Simulation summary

BaMn(AsO$_4$)$_2$ in C2/m by r2SCAN+U and HSE06 → electronic contribution to the dielectric constant 3.66, ε$_0$ − ε$_∞$ 7.64, real part of the refractive index 1.91, linear birefringence 0.115, reflectivity below the band gap 0.098, optical polarizability 18.8 Å³ per formula unit
monoclinic YO(OH), electrons by HSE06 with spin–orbit coupling → Seebeck coefficient S at T = 900 K and doping concentration 1e+18 cm⁻³ -558 uV/K, Seebeck coefficient S at T = 900 K and doping concentration 1e+19 cm⁻³ -362 uV/K, Seebeck coefficient S at T = 900 K and doping concentration 1e+20 cm⁻³ -183 uV/K, Seebeck coefficient S at T = 900 K and doping concentration 1e+21 cm⁻³ -108 uV/K